First-principles data

compound & symmetry & case & method & remark & result & measured \\
\hline
TiTa2Ge3Si3 & C2 & (001) surface, 13.3 Å film & r2SCAN meta-GGA & - & vacuum work function 4.26 eV & - \\
scandium hafnium nitride (Sc$_{4}$HfN$_{5}$) & Immm, no. 71 & (010) surface, 6.7 Å thin film & r2SCAN+SOC & doubtful: it includes the strain energy of another functional's geometry & surface energy per unit area 1.53 J m⁻² & - \\
WMo$_{2}$Se$_{2}$Te$_{4}$ & P-6m2, no. 187 & substitutional P impurity at the Te site (site 2 of 2), 1/16 substitution & rVV10 & - & energy of substitution 0.32 eV & - \\
NaO2Br & P21/c & neutral O interstitial, 32-atom cell, from the pure elements & HSE06 hybrid DFT & doubtful: it includes the strain energy of another functional's geometry & formation energy -0.11 eV & - \\
SrCa2Mg9 & R-3m & neutral Mg vacancy (site 3 of 3), 48-atom cell, from the pure elements & HSE06 hybrid DFT & doubtful: it includes the strain energy of another functional's geometry & formation energy 0.87 eV & - \\
Cd$_{3}$Se$_{2}$Te (010) & Cc, no. 9 & 7.6 Å thin film & HISS & - & VBM depth below vacuum 6.32 eV & - \\
magnesium cobalt fluoride (Mg$_{3}$CoF$_{8}$) & C2/m, no. 12 & - & r2SCAN+rVV10 & doubtful: it includes the strain energy of another functional's geometry & formation enthalpy -3.51 eV per atom & - \\
ZnGaAsS & R3m & (11-20) surface, 17.6 Å film & sX-LDA & - & calculated direct gap E$_{g}$,dir 1.849 eV & - \\
AuIn$_{6}$Bi$_{2}$ intermetallic & P2/m, no. 10 & (100) surface, 13.4 Å thin film & MS1 & - & density of states within about 0.2 eV of the Fermi energy 0.429 states/eV per atom & - \\
yttrium germanide (YGe) & Pnma, no. 62 & - & HSE06 hybrid DFT & - & calculated E$_{gap}$ 0.00 eV & YGe (Cmcm): band gap = 0 eV (metallic, no gap) \\
Hf$_{3}$NbCo$_{8}$ intermetallic & R3m, no. 160 & neutral Co-on-Hf antisite defect (next to 12 Co, 3 Hf and 1 Nb), 36-atom host supercell & r2SCAN meta-GGA & - & density of states within about 0.4 eV of the Fermi energy 0.943 states/eV per atom; degree of spin polarisation around E$_{F}$ -22.69 %; net μ$_{spin}$ per cell 28.66 Bohr magnetons; maximum atom-resolved spin moment 1.732 Bohr magnetons & - \\
ordered Mg$_{0.5}$Cd$_{0.5}$Se & Pmc2$_{1}$, no. 26 & substitutional In impurity at the Cd site, 1/8 substitution & TM & - & calculated largest energy gap near the Fermi level 1.561 eV; calculated energy separation between the highest filled and lowest empty states 0.000 eV & - \\
Sc$_{3}$HfZr$_{2}$Ru$_{3}$Ir$_{3}$ & Imm2, no. 44 & - & HSE06 hybrid DFT & - & calculated E$_{gap}$ 0.00 eV & - \\
Ca$_{2}$LaSbO$_{6}$ (001) & P2$_{1}$/c, no. 14 & 12.3 Å thin film & r2SCAN meta-GGA & doubtful: the cells may differ in a second way, such as a distortion that only some of them made, so their differences needn't come from the stated change & CBM depth below vacuum 1.22 eV & - \\
In2Ga2Al3N7 & R3m & Sn substituting for Ga (site 1 of 2), 1 in 6 & DFT (PBEsol) & doubtful & calculated largest energy gap near the Fermi level 0.222 eV & - \\
YSn$_{2}$ intermetallic & Fddd, no. 70 & - & HISS & - & mean atomic volume 28.3 Å³/atom & - \\
TiPd intermetallic & P4/mmm, no. 123 & (110) surface, 21.7 Å thin film & WC & - & density of states within about 0.2 eV of the Fermi energy 1.328 states/eV per atom & - \\
Ag$_{2}$In$_{3}$ intermetallic & C2/m, no. 12 & - & DFT (PBEsol) & - & density of states within about 0.2 eV of the Fermi energy 0.356 states/eV per atom & - \\
actinium lanthanum sulfide (AcLaS$_{4}$) & Cm, no. 8 & (010) surface, 5.2 Å thin film & DFT (PBEsol) & - & VBM depth below vacuum 5.03 eV & - \\
Cu$_{2}$GeSe$_{3}$ (copper germanium selenide) & Cmc2$_{1}$, no. 36 & (100) surface, 5.8 Å thin film & HSE06 hybrid DFT & - & surface energy per unit area 0.18 J m⁻² & - \\
Nb$_{2}$ZnAl$_{3}$ intermetallic & P6$_{3}$/mmc, no. 194 & substitutional Li impurity at the Zn site, 1/6 substitution & PBEsol+DMFT & - & max. long-lived d moment (PM state) 0.105 Bohr magnetons; instantaneous d-shell moment (maximum over sites) 1.744 Bohr magnetons & - \\
WCo$_{2}$Ni intermetallic & I4/mmm, no. 139 & (100) surface, 3.6 Å thin film & DFT (PBEsol) & - & vacuum work function 4.99 eV & - \\
La5RuSe4 & I4/m & (110) surface, 13.4 Å film & HSE06 hybrid DFT & doubtful: it includes the strain energy of another functional's geometry & surface energy per unit area 0.55 J m⁻² & - \\
HfTa$_{2}$Co$_{4}$Ge$_{2}$Si$_{2}$ & Immm, no. 71 & - & r2SCAN+rVV10 & - & calculated E$_{gap}$ 0.00 eV & - \\
Fe5Al2Si & Fmmm & - & DFT (PBEsol) & - & density of states within about 0.4 eV of the Fermi energy 0.759 states/eV per atom; maximum atom-resolved spin moment 2.104 Bohr magnetons & - \\
TiTaMo4 & Cmmm & neutral Mo vacancy (site 2 of 2), 36-atom cell & SOGGA & - & density of states within about 0.4 eV of the Fermi energy 0.741 states/eV per atom & - \\
Ca$_{2}$Cu$_{2}$AsSb & P-6m2, no. 187 & - & r2SCAN meta-GGA & doubtful: the average over energy may be far from the value at the Fermi level itself, and can even change the other way & density of states within about 0.4 eV of the Fermi energy 0.217 states/eV per atom & - \\
hcp aluminum (10-11) & - & 19.6 Å thin film & DFT (PBEsol) & - & vacuum work function 4.14 eV & Al (Fm-3m): work function = 4.3 eV (approximate value) \\
YGa & Cmcm & - & DFT (PBEsol) & doubtful & average nearest-neighbor distance around Ga (CN = 2) 2.585 angstrom & - \\
NiPdCuSn intermetallic & F-43m, no. 216 & - & r2SCAN meta-GGA & - & density of states within about 0.4 eV of the Fermi energy 0.495 states/eV per atom; enthalpy of mixing ΔH$_{mix}$ from the Fm-3m end members Ni$_{2}$CuSn and Pd$_{2}$CuSn 44.02 meV per atom & - \\
bismuth manganese oxide (BiMn$_{7}$O$_{12}$) & Cm, no. 8 & - & HSEsol & - & maximum atom-resolved spin moment 3.624 Bohr magnetons & - \\
CaRuZn intermetallic & C2/m, no. 12 & substitutional Sr impurity at the Ca site, 1/12 substitution & r2SCAN meta-GGA & - & a-axis length 9.259 angstrom; lattice parameter b 5.481 angstrom; lattice parameter c 5.155 angstrom; mean dopant-site bond length (CN = 16) 3.210 angstrom; change in cell volume per atom 0.814 % & - \\